DFT results

[r2SCAN with half a core hole] amorphous phase of InGaZnO4 (270 K/ps quench), O atom (neighbours Zn at 1.84 Å (which has 3 O), Zn at 1.94 Å (5 O), In at 2.03 Å (6 O)), non-defective cell, melt-quench realization 3, spectrum broadened by 1 eV, photon energies calibrated using the experimental ZnO peak (remark: such values missed their lab check; a learned potential made the glass): E_onset (O K-edge, σ = 0.25 Mb) = 531.38 eV, intensity-weighted mean energy of the O K-edge absorption (528–548 eV) = 538.92 eV, position of the 1st of 3 absorption peaks at the O K edge = 533.7 eV, absorption peak position E_peak at the O K edge (peak 2 of 3) = 537.3 eV, O K-edge XANES peak position (peak 3 of 3) = 541.1 eV
[LAK with a full core hole on r2SCAN geometries] amorphous indium gallium oxide with an atomic In:Ga ratio of 3:1, O atom (neighbours Ga at 1.90 Å (which has 4 O), In at 2.24 Å (5 O), In at 2.24 Å (6 O), In at 2.30 Å (6 O)), non-defective cell, melt-quench realization 2, spectrum broadened by 1 eV, photon energies calibrated using the experimental ZnO peak (remark: such values missed their lab check; a learned potential made the glass): E_onset (O K-edge, σ = 0.25 Mb) = 532.19 eV, intensity-weighted mean energy of the O K-edge absorption (528–548 eV) = 538.14 eV, position of the 1st of 2 absorption peaks at the O K edge = 534.2 eV, absorption peak position E_peak at the O K edge (peak 2 of 2) = 539.0 eV